Zr₅Sn₃ (P6₃/mcm, no. 193) / r²SCAN / perceptual lightness L*: 77 / CIELAB a*: -2 / colour coordinate b*: 7 / C*_ab: 7
V₆CrAl₂ (P3̄m1, no. 164) / r²SCAN / electric field gradient (EFG) V_zz at chromium nuclei: 0.48 ×10²¹ V/m² / η of the EFG at Cr: 0.75 / magnitude of the Cr quadrupole coupling constant: 1.73 MHz / max. NQR freq. (Cr): 0.941 MHz / electric field gradient (EFG) V_zz at aluminum nuclei: -1.22 ×10²¹ V/m² / η of the EFG at Al: 0.33
YNiSn₂ (Cmcm, no. 63) / r²SCAN / N(E_F) including spin-orbit coupling: 0.40 per eV per atom
CH₆O₈P₂Pu (P2₁/c, no. 14) / r2SCAN+rVV10 shifted to the HSE06 gap / refractive index at 589 nm for light polarized along b: 1.78 / index of refraction at 589 nm along a principal axis tilted 37° from a: 1.80 / principal index of refraction at λ = 589 nm with vibration direction 51° from c: 1.81
Ca₂Y₂Pd₃ (R3̄m, no. 166) / r²SCAN / mean Ca Bader volume: 16.6 Å³ / mean Y Bader volume: 17.0 Å³ / mean Pd Bader volume: 34.5 Å³
Ba₂PtZrO₆ (Fm3̄m, no. 225) / GW (G₀W₀@r2SCAN) / computed smallest valence-to-conduction band separation at the same k-point: 3.57 eV / renormalisation factor Z at the valence-band maximum: 0.76 / quasiparticle residue at the bottom of the conduction band: 0.79 / computed band gap in the presence of spin-orbit coupling: 3.45 eV / computed minimum vertical band gap in the presence of SOC: 3.47 eV
Hf₂Ga₃Al₃ (Pmmm, no. 47) / r²SCAN / per-atom electron population of the occupied Al(3p) states: 2.0 / Al 3p-band center vs. E_F (occupied states): -4.54 eV
Y₃Cu₇Zn₂ (R3̄m, no. 166) / r²SCAN / perceptual lightness L*: 84 / CIELAB a*: 0.00 / colour coordinate b*: 9 / C*_ab: 9
Ca₅Pd₆Si₆ (Im3̄m, no. 229) / r²SCAN / unscreened free-carrier plasma energy ħω_p: 3.82 eV / lowest plasmon excitation energy: 14.07 eV / fraction of incident sunlight absorbed by an opaque specimen: 52 % / daylight transmittance of a 10 nm film: 32 % / average interband contribution to Im(ε) in the 800–2500 nm range: 19
LuFe4Ge2 (Pnnm) / r²SCAN / DOS at E_F: 0.45 per eV per atom
CaMgZn (P2₁/c, no. 14) / r²SCAN / ε″ (interband, 0.5 eV): 112 / ε″ (interband, 0.75 eV): 66 / ε″ (interband, 1 eV): 39 / ε″ (interband, 1.25 eV): 27 / ε″ (interband, 1.5 eV): 20 / ε″ (interband, 2 eV): 9.0
Fr₂PbF₄ (I4/mmm, no. 139) / r²SCAN / average Bader charge of Fr: 0.92 e / average Bader charge of Pb: 1.56 e / average Bader charge of F: -0.85 e
CrTa3(PO4)6 (R3) / r2SCAN+U / per-atom electron population of the occupied Cr(3d) states: 4.0 / occupied Cr 3d band center relative to the valence band maximum: -1.96 eV / per-atom electron population of the occupied Ta(5d) states: 2.3 / occupied Ta 5d band center relative to the valence band maximum: -5.55 eV / per-atom electron population of the occupied P(3p) states: 1.0 / occupied P 3p band center relative to the valence band maximum: -6.02 eV
ThTcAl (Pnma, no. 62) / r²SCAN / per-atom electron population of the occupied Th(6d) states: 2.9 / Th 6d-band center vs. E_F (occupied states): -2.38 eV / per-atom electron population of the occupied Th(5f) states: 0.6 / Th 5f-band center vs. E_F (occupied states): -1.45 eV / per-atom electron population of the occupied Tc(4d) states: 6.2 / Tc 4d-band center vs. E_F (occupied states): -1.93 eV
Ba₃Mg₂Au₄ (C2/m, no. 12) / r²SCAN / electric field gradient (EFG) V_zz at magnesium nuclei: -0.42 ×10²¹ V/m² / η of the EFG at Mg: 0.65 / magnitude of the Mg quadrupole coupling constant: 2.01 MHz / max. NQR freq. (Mg): 0.564 MHz
CsFe2PuCl8 (C2) / r2SCAN+U+rVV10 shifted to the HSE06 gap / absorption threshold for vertical transitions at α = 1 μm⁻¹: 3.62 eV / computed energy difference ΔE (absorption onset minus band gap): 0.65 eV / absorption threshold for vertical transitions at α = 10 μm⁻¹: 5.93 eV / direct contribution to the absorption coefficient at 589 nm: 0.00 per μm / limiting efficiency of a 0.5-micrometre-thick solar cell based on the direct absorption spectrum: 1.1 %
Sr₅Sn₂P₆ (Pbam, no. 55) / r2SCAN+rVV10 shifted to the HSE06 gap / long-wavelength limit of the optical refractive index n_∞: 3.02 / high-frequency dielectric constant: 9.15 / refractive index at a wavelength of 589 nm: 3.39 / Δn(λ → ∞): 0.300 / Δn at 589 nm: 0.104 / absorption threshold for vertical transitions at α = 1 μm⁻¹: 0.97 eV
W₃MoSe₄S₄ (P3m1, no. 156) / r2SCAN+rVV10 / mean W Bader volume: 13.6 Å³ / mean Mo Bader volume: 12.7 Å³ / mean Se Bader volume: 23.1 Å³ / mean S Bader volume: 21.5 Å³
PdIn₂ (I4/mcm, no. 140) / r²SCAN / Pd 4d partial density of states at the Fermi level per eV per Pd atom: 0.19 / In 5s partial density of states at the Fermi level per eV per In atom: 0.10 / In 5p partial density of states at the Fermi level per eV per In atom: 0.35
Li3Pu2HfSe6 (C2/m) / r²SCAN / computed band gap in the semiconducting spin channel: 2.30 eV
LiPd₆Si₄ (P6̄m2, no. 187) / r²SCAN / nearest-neighbour Pd–Si distance: 2.39 Å / nearest-neighbour Li–Si distance: 2.92 Å
MoSeS₃Cl (P1̄, no. 2) / r2SCAN+rVV10 / electron density-of-states effective mass: 3.2 m_0 / N_c at 300 K: 1.5e+20 cm⁻³ / energy separation between the two lowest conduction bands: 0.42 eV / effective mass of a hole (m*_h): 2.2 m_0 / m_dh*: 2.8 m_0 / 300 K effective density of valence-band states N_V: 1.2e+20 cm⁻³
Sr2Au4Ga3Sb (P-4m2) / r²SCAN / average Bader charge of Sr: 1.46 e / average Bader charge of Au: -0.99 e / average Bader charge of Ga: 0.34 e / average Bader charge of Sb: 0.00 e
Sr₂ScAu₄Ga₃ (P4̄m2, no. 115) / r²SCAN / bulk modulus B: 76 GPa
Na4CaSi2Se6 (C2) / r²SCAN / distance to the convex hull: 0.0 meV/atom / E_coh per atom: 3.65 eV per atom / theoretical density: 3.41 g/cm³
calcium metatantalate (Fm3̄m, no. 225) / r²SCAN / electron effective mass m*: 0.45 m_0
NaY(IO3)4 (Cc) / r2SCAN+rVV10 / in-plane electron mass: 3.1 m_0 / electron density-of-states effective mass: 3.5 m_0 / N_c at 300 K: 1.6e+20 cm⁻³ / energy separation between the two lowest conduction bands: 0.00 eV / effective mass of a hole (m*_h): 16 m_0 / in-plane hole mass: 11 m_0
MgCdTe₂ (Cm, no. 8) / r2SCAN + SOC / spin splitting of the valence band: 0.00 meV / valence-band spin-splitting coefficient α: 0.12 eV Å / conduction-band spin splitting: 0.00 meV / conduction-band spin-splitting coefficient α: 0.08 eV Å
sodium niobate (Pnma, no. 62) / r²SCAN / ΔE(VB1–VB2): 0.00 eV
KLiIBr (P3m1, no. 156) / r2SCAN+rVV10 / electron effective mass m*: 0.38 m_0
HfZr₃Co₂ (Fmm2, no. 42) / r²SCAN / intraband plasma frequency: 2.52 eV / v_F,rms: 2.38 ×10⁵ m/s / ρλ: 19.8 ×10⁻¹⁶ Ω m² / lowest Drude plasma frequency: 2.36 eV / largest intraband plasma frequency: 2.63 eV / resistivity–mean free path product along the best axis: 18.2 ×10⁻¹⁶ Ω m²
CaScGa₃ (Cmcm, no. 63) / r²SCAN / DOS at E_F: 0.54 per eV per atom